crystal; space group; case; method; remark; result
BN; F-43m; cleavage on the (111) plane, cut between atomic planes 1.56 Å apart, with B outermost on one side and N on the other; DFT-r2SCAN; -; "normal traction Tn at rigid opening δ = 1.05 Å 76.1 GPa; normal traction Tn at rigid opening δ = 1.4 Å 40.0 GPa; normal traction Tn at rigid opening δ = 1.9 Å 19.4 GPa; normal traction Tn at rigid opening δ = 2.6 Å 7.05 GPa; normal traction Tn at rigid opening δ = 3.6 Å 0.74 GPa"
TiN; Fm-3m; cleavage through a sheet of C on N sites in the (100) plane, 2.79 C per nm² or 1 per 4 primitive cells of the plane, neutral cell, cut between atomic planes 2.12 Å apart, with Ti and N outermost on both sides; DFT-r2SCAN; -; "normal traction Tn at rigid opening δ = 0.25 Å 30.1 GPa; normal traction Tn at rigid opening δ = 0.38 Å 32.6 GPa; normal traction Tn at rigid opening δ = 0.45 Å 32.2 GPa; normal traction Tn at rigid opening δ = 0.65 Å 28.1 GPa; normal traction Tn at rigid opening δ = 0.9 Å 20.3 GPa; normal traction Tn at rigid opening δ = 1.4 Å 8.78 GPa"
Ir; Fm-3m; cleavage through a sheet of interstitial F in the (111) plane, 3.91 F per nm² or 1 per 4 primitive cells of the plane, neutral cell, cut between atomic planes 2.22 Å apart; DFT-r2SCAN; r2SCAN probably overstates the clean faces' magnetism; "normal traction Tn at rigid opening δ = 0.25 Å 12.5 GPa; normal traction Tn at rigid opening δ = 0.45 Å 15.4 GPa; normal traction Tn at rigid opening δ = 0.49 Å 15.4 GPa; normal traction Tn at rigid opening δ = 0.65 Å 14.7 GPa; normal traction Tn at rigid opening δ = 0.9 Å 12.0 GPa; normal traction Tn at rigid opening δ = 2.2 Å 2.20 GPa"
NTa; P6̄m2; cleavage along a (101̄0) plane doped with Pd at Ta sites, WC prototype, Pd coverage 2.95 nm⁻², i.e. 1 Pd per 4 primitive in-plane cells, charge-neutral supercell, cut through an interplanar gap of 1.70 Å, one face N-terminated and the other Ta-terminated; DFT-r2SCAN; r2SCAN probably overstates the clean faces' magnetism; normal traction Tn at rigid opening δ = 2.2 Å 2.54 GPa
ZnTe; F-43m; cleavage on the (110) plane, cut between atomic planes 2.16 Å apart, with Zn and Te outermost on both sides; DFT-r2SCAN; -; "normal traction Tn at rigid opening δ = 0.15 Å 4.62 GPa; normal traction Tn at rigid opening δ = 0.3 Å 7.18 GPa; normal traction Tn at rigid opening δ = 0.45 Å 8.39 GPa; normal traction Tn at rigid opening δ = 0.6 Å 8.78 GPa; normal traction Tn at rigid opening δ = 0.8 Å 8.11 GPa; normal traction Tn at rigid opening δ = 1.05 Å 6.78 GPa"
Hf; P6₃/mmc; mode I cleavage on (0001), cut across the 2.52 Å interlayer gap; DFT-r2SCAN; r2SCAN probably overstates the clean faces' magnetism; "normal traction Tn at rigid opening δ = 0.15 Å 8.10 GPa; normal traction Tn at rigid opening δ = 0.3 Å 14.0 GPa; normal traction Tn at rigid opening δ = 0.45 Å 17.9 GPa; normal traction Tn at rigid opening δ = 0.6 Å 20.3 GPa; normal traction Tn at rigid opening δ = 0.8 Å 21.5 GPa; normal traction Tn at rigid opening δ = 1.05 Å 20.6 GPa"